[HSE06 hybrid DFT] monoclinic HfO2 [#14], Ar_i: distance from the Ar atom to its nearest neighbour, O (charge +2) = 2.47 Å, distance from the Ar atom to its nearest neighbour, O (charge 0) = 2.34 Å, distance from the Ar atom to its nearest neighbour, O (charge -1) = 2.38 Å